We ran DFT-r2SCAN on Sr₄GeP [#123] and found that its cell volume per atom is 34.4 Å³/atom.

We ran DFT-r2SCAN on cubic double perovskite BiYBa₂O₆ and found that its electron band mass is 0.52 mₑ.